LiCa7Ge3H3 [Pnma] by r2SCAN + SOC => VB spin splitting 0.00 meV, valence-band spin-splitting coefficient α 0.00 eV Å, CB spin splitting 0.00 meV, SOC-induced spin-splitting parameter α (conduction band) 0.00 eV Å
lithium tantalate [Cmcm, #63] by r2SCAN + SOC => VB spin splitting 0.00 meV, valence-band spin-splitting coefficient α 0.00 eV Å, CB spin splitting 0.00 meV, SOC-induced spin-splitting parameter α (conduction band) 0.00 eV Å
potassium bismuth protactinium oxide (K3Bi2PaO9) [P-3m1, #164] by r2SCAN + SOC => VB spin splitting 0.00 meV, valence-band spin-splitting coefficient α 0.00 eV Å, CB spin splitting 0.00 meV, SOC-induced spin-splitting parameter α (conduction band) 0.00 eV Å
C8H6Br2CdN4 [Cmcm, #63] by r2SCAN + SOC => VB spin splitting 0.00 meV, valence-band spin-splitting coefficient α 0.00 eV Å, CB spin splitting 0.00 meV, SOC-induced spin-splitting parameter α (conduction band) 0.00 eV Å
orthorhombic zirconium tungsten phosphate by r2SCAN + SOC => VB spin splitting 0.00 meV, valence-band spin-splitting coefficient α 0.00 eV Å, CB spin splitting 0.00 meV, SOC-induced spin-splitting parameter α (conduction band) 0.00 eV Å
C4H18CaCl2O8 [C2/c, #15] by r2SCAN + SOC => VB spin splitting 0.00 meV, valence-band spin-splitting coefficient α 0.00 eV Å, CB spin splitting 0.00 meV, SOC-induced spin-splitting parameter α (conduction band) 0.00 eV Å
Na1 Nb3 O16 Te4 [P21/m, #11] by r2SCAN + SOC => VB spin splitting 0.00 meV, valence-band spin-splitting coefficient α 0.00 eV Å, CB spin splitting 0.00 meV, SOC-induced spin-splitting parameter α (conduction band) 0.00 eV Å
BaSr2WN4 [Pbca] by r2SCAN + SOC => VB spin splitting 0.00 meV, valence-band spin-splitting coefficient α 0.00 eV Å, CB spin splitting 0.00 meV, SOC-induced spin-splitting parameter α (conduction band) 0.00 eV Å
C14H18Cl2N2S2 [P21/c, #14] by r2SCAN + SOC => VB spin splitting 0.00 meV, valence-band spin-splitting coefficient α 0.00 eV Å, CB spin splitting 0.00 meV, SOC-induced spin-splitting parameter α (conduction band) 0.00 eV Å
strontium lead selenide (SrPbSe2) [P4/mmm, #123] by r2SCAN + SOC => VB spin splitting 0.00 meV, valence-band spin-splitting coefficient α 0.00 eV Å, CB spin splitting 0.00 meV, SOC-induced spin-splitting parameter α (conduction band) 0.00 eV Å
Br2 Ca1 H2 O2 Sn1 [P3m1, #156] by r2SCAN + SOC => VB spin splitting 74 meV, CB spin splitting 5 meV, SOC-induced spin-splitting parameter α (conduction band) 0.20 eV Å
Na5CuO4 [P4/nmm] by r2SCAN + SOC => VB spin splitting 0.00 meV, valence-band spin-splitting coefficient α 0.00 eV Å, CB spin splitting 0.00 meV, SOC-induced spin-splitting parameter α (conduction band) 0.00 eV Å
cadmium gallium chloride (Cd3Ga2Cl8) [C2/m, #12] by r2SCAN + SOC => VB spin splitting 0.00 meV, valence-band spin-splitting coefficient α 0.00 eV Å, CB spin splitting 0.00 meV, SOC-induced spin-splitting parameter α (conduction band) 0.00 eV Å
C1 Cl2 N1 O1 P1 [P21/c, #14] by r2SCAN + SOC => VB spin splitting 0.00 meV, valence-band spin-splitting coefficient α 0.00 eV Å, CB spin splitting 0.00 meV, SOC-induced spin-splitting parameter α (conduction band) 0.00 eV Å
sodium mercury fluoride (NaHgF3) [P213, #198] by r2SCAN + SOC => VB spin splitting 0.00 meV, CB spin splitting 0.00 meV
C6H2Cl4 [P21/c, #14] by r2SCAN + SOC => VB spin splitting 0.00 meV, valence-band spin-splitting coefficient α 0.00 eV Å, CB spin splitting 0.00 meV, SOC-induced spin-splitting parameter α (conduction band) 0.00 eV Å
As2 K2 S6 Zr1 [P-3, #147] by r2SCAN + SOC => VB spin splitting 0.00 meV, valence-band spin-splitting coefficient α 0.00 eV Å, CB spin splitting 0.00 meV, SOC-induced spin-splitting parameter α (conduction band) 0.00 eV Å
Cl1 La1 Nb2 O7 Rb2 [P4/mmm, #123] by r2SCAN + SOC => VB spin splitting 0.00 meV, valence-band spin-splitting coefficient α 0.00 eV Å, CB spin splitting 0.00 meV, SOC-induced spin-splitting parameter α (conduction band) 0.00 eV Å
Rb2SrThS4 [P2/m] by r2SCAN + SOC => VB spin splitting 0.00 meV, valence-band spin-splitting coefficient α 0.00 eV Å, CB spin splitting 0.00 meV, SOC-induced spin-splitting parameter α (conduction band) 0.00 eV Å
Ba2 Bi1 Ca2 Sb1 Se1 [I4mm, #107] by r2SCAN + SOC => VB spin splitting 0.00 meV, CB spin splitting 0.00 meV
H6 K2 S6 Sn1 [R-3, #148] by r2SCAN + SOC => VB spin splitting 0.00 meV, valence-band spin-splitting coefficient α 0.00 eV Å, CB spin splitting 0.00 meV, SOC-induced spin-splitting parameter α (conduction band) 0.00 eV Å
YCdInS4 [Imma] by r2SCAN + SOC => VB spin splitting 0.00 meV, valence-band spin-splitting coefficient α 0.00 eV Å, CB spin splitting 0.00 meV, SOC-induced spin-splitting parameter α (conduction band) 0.00 eV Å
C17H13NO4 [P21, #4] by r2SCAN + SOC => VB spin splitting 0.00 meV, CB spin splitting 0.00 meV
C17H17N3O2 [Pc, #7] by r2SCAN + SOC => VB spin splitting 0.00 meV, CB spin splitting 0.00 meV
zirconium disulfide [I4/m, #87] by r2SCAN + SOC => VB spin splitting 0.00 meV, valence-band spin-splitting coefficient α 0.00 eV Å, CB spin splitting 0.00 meV, SOC-induced spin-splitting parameter α (conduction band) 0.00 eV Å
potassium indium bromide (KIn2Br3) [I4/mmm, #139] by r2SCAN + SOC => VB spin splitting 0.00 meV, valence-band spin-splitting coefficient α 0.00 eV Å, CB spin splitting 0.00 meV, SOC-induced spin-splitting parameter α (conduction band) 0.00 eV Å
CdZn4Te4Se [Imm2] by r2SCAN + SOC => VB spin splitting 0.00 meV, CB spin splitting 0.00 meV
C14H13BN6ORuS [P-1, #2] by r2SCAN + SOC => VB spin splitting 0.00 meV, valence-band spin-splitting coefficient α 0.00 eV Å, CB spin splitting 0.00 meV, SOC-induced spin-splitting parameter α (conduction band) 0.00 eV Å
FrSc5S8 [C2/m] by r2SCAN + SOC => VB spin splitting 0.00 meV, valence-band spin-splitting coefficient α 0.00 eV Å, CB spin splitting 0.00 meV, SOC-induced spin-splitting parameter α (conduction band) 0.00 eV Å
beryllium metaphosphate [P21/c, #14] by r2SCAN + SOC => VB spin splitting 0.00 meV, valence-band spin-splitting coefficient α 0.00 eV Å, CB spin splitting 0.00 meV, SOC-induced spin-splitting parameter α (conduction band) 0.00 eV Å
C25H28O4 [P1] by r2SCAN + SOC => VB spin splitting 0.00 meV, CB spin splitting 0.00 meV
K2Ag2ZrSe4 [C222] by r2SCAN + SOC => VB spin splitting 0.00 meV, valence-band spin-splitting coefficient α 0.06 eV Å, CB spin splitting 0.00 meV